Computed values

HSE12s gives the (010) surface of Ca5MgS6 in C2/m (5.9 Å film) an electron affinity of 2.07 eV. r2SCAN+rVV10 gives a F-for-O substitution (F(O)) (site 2 of 2) in a sheet of molybdenum dichloride dioxide (sublattice concentration 1/8) a theoretical energy gap between occupied and unoccupied states of 0.787 eV.